DFT results

1. 4H-SiC, point defect Nb_Si, 4H, Si(k) site, q = +1, free-carrier scattering neglected, directionally averaged: r²SCAN + T-matrix and Boltzmann transport (remark: this method missed its lab check on dopants that give free carriers; the defect's scattering is probably a little low) defect concentration giving Δκ_L/κ_L,0 = −10% at 300 K 1.9e+18 cm^-3, defect concentration giving Δκ_L/κ_L,0 = −50% at 300 K 5.1e+19 cm^-3